Calculated properties

When an ordered monolayer of the phosphonic acid C7H9O3P (R-PO(OH)2 → RPO3H* + ½ H2, R = benzyl) on bare Co(0001) is calculated with rev-vdW-DF2 (remark: not checked against measurements; a small difference, which magnifies errors), the reaction energy per additional molecule as coverage goes from 3.17 to 3.81 nm⁻² (negative if favourable) is -2.3 eV and the reaction energy per additional molecule as coverage goes from 3.81 to 4.76 nm⁻² (negative if favourable) is -2.3 eV.
When an ordered monolayer of the carboxylic acid C11H5F17O2 (R-COOH → RCOO* + ½ H2, R = 1H,1H,2H,2H-perfluorodecyl) on bare Ti(0001) is calculated with rev-vdW-DF2 (remark: not checked against measurements; r2SCAN+rVV10's magnetism here may be an artefact; a small difference, which magnifies errors; at one density or more, a carboxylate has bent over, and binds through its carbon too; at one density or more, without spin, though the layer may be magnetic), the reaction energy per additional molecule as coverage goes from 2.25 to 2.69 nm⁻² (negative if favourable) is -5.7 eV and the reaction energy per additional molecule as coverage goes from 2.69 to 3.37 nm⁻² (negative if favourable) is -5.4 eV.
We ran r²SCAN+rVV10 on rev-vdW-DF2 geometries on an ordered monolayer of the carboxylic acid C13H26O2 (R-COOH → RCOO* + ½ H2, R = dodecyl) on unmodified platinum (111) (remark: not checked against measurements; a small difference, which magnifies errors) and found that its reaction energy per additional molecule as coverage goes from 3.75 to 4.28 nm⁻² (negative if favourable) is -1.4 eV and its reaction energy per additional molecule as coverage goes from 4.28 to 5.00 nm⁻² (negative if favourable) is -1.0 eV.
When an ordered monolayer of the sulfonic acid C18H38O3S (R-SO3H → RSO3* + ½ H2, R = octadecyl) on unmodified tantalum (110) is calculated with optB88-vdW on rev-vdW-DF2 geometries (remark: not checked against measurements; a small difference, which magnifies errors), the reaction energy per additional molecule as coverage goes from 3.72 to 4.35 nm⁻² (negative if favourable) is -4.2 eV and the reaction energy per additional molecule as coverage goes from 4.35 to 5.21 nm⁻² (negative if favourable) is -4.6 eV.
When an ordered monolayer of the thiol C11H25NS (R-SH → RS* + H*, R = 11-aminoundecyl, H* on a surface anion) on clean rutile TiO2 (110) surface is calculated with rev-vdW-DF2 (remark: not checked against measurements; sensitive to the slab's thickness; a small difference, which magnifies errors; at one density or more, protons moved, so the layer isn't quite the equation's product), the reaction energy per additional molecule as coverage goes from 2.61 to 3.49 nm⁻² (negative if favourable) is -1.6 eV.
We ran r²SCAN+rVV10 on rev-vdW-DF2 geometries on an ordered monolayer of the phosphonic acid C7H9O3P (R-PO(OH)2 → RPO3H* + ½ H2, R = benzyl) on bare (110)-oriented NiAl surface (remark: not checked against measurements; a small difference, which magnifies errors) and found that its reaction energy per additional molecule as coverage goes from 3.46 to 4.33 nm⁻² (negative if favourable) is -2.5 eV.
We ran optB88-vdW on rev-vdW-DF2 geometries on an ordered monolayer of the carboxylic acid C13H23F3O2 (R-COOH → RCOO* + H*, R = 12,12,12-trifluorododecyl, H* on a surface anion) on bare rutile SnO2(110) (remark: not checked against measurements; sensitive to the slab's thickness; a small difference, which magnifies errors) and found that its reaction energy per additional molecule as coverage goes from 2.33 to 3.11 nm⁻² (negative if favourable) is -3.3 eV.
When an ordered monolayer of the thiol C6H6S (R-SH → RS* + H*, R = phenyl, H* on a surface anion) on bare (100)-oriented MgO surface is calculated with optB88-vdW on rev-vdW-DF2 geometries (remark: not checked against measurements; a small difference, which magnifies errors; at one density or more, protons moved, so the layer isn't quite the equation's product), the reaction energy per additional molecule as coverage goes from 3.25 to 3.79 nm⁻² (negative if favourable) is -1.0 eV and the reaction energy per additional molecule as coverage goes from 3.79 to 4.55 nm⁻² (negative if favourable) is -1.1 eV.